| crystal | symmetry | case | theory | min. optical phonon freq. at Γ (imag. as negative) [cm-1] |
|---|---|---|---|---|
| iridium dioxide | #136 | +2% strain along [100], no Poisson relaxation | r2SCAN meta-GGA | 177.8 |